Al3Os2 in I4/mmm, tetragonal by PBEsol on rescaled r²SCAN geometries (remark: not checked against measurements) -> bulk ballistic conductance per unit area along [1-1-1] at 300 K 0.310 ×10¹⁵ S/m²